compound & system & method & shortest bond from adsorbate F to surface Al [Å] \\
\hline
F2 adsorbed on bare Al(111) & coverage 0.91 per nm², reacted: split into 2 × F (on Al), 1 F-F bond opened & r2SCAN+rVV10 & 1.68 \\